## Hf$_{3}$Fe$_{2}$Ni [P4/mmm], Co replacing Ni, 1 of 4 replaced
HSE06 results
near-Fermi-level density of states (DOS, window half-width ≈ 0.4 eV): 0.450 states/eV per atom

## Hf$_{2}$Zr$_{2}$N$_{3}$ [P$\bar{1}$]
HISS results
near-Fermi-level density of states (DOS, window half-width ≈ 0.4 eV): 0.308 states/eV per atom